{"compound": "thermal ALD of TiSi₂ on Si-terminated C49-TiSi₂(021) (axes a < c < b) using TiI₄, SiCl₄ and H₂ dosed in that order", "system": "doses: 10 Pa for 2 s then 100 Pa for 10 s then 100 Pa for 10 s, with 5 s purges", "method": "a mean-field microkinetic model on rev-vdW-DF2 (worse than guessing on published processes)", "remark": "this model missed its lab check; no growth of TiSi2; that may be false, as this functional puts deposition too far uphill", "net Si growth per cycle (100 °C) [atoms/nm²]": 0.00, "net Ti growth per cycle (100 °C) [atoms/nm²]": 0.00, "net Si growth per cycle (200 °C) [atoms/nm²]": 0.00, "net Ti growth per cycle (200 °C) [atoms/nm²]": 0.00, "net Si growth per cycle (300 °C) [atoms/nm²]": 0.011, "net Ti growth per cycle (300 °C) [atoms/nm²]": 0.012}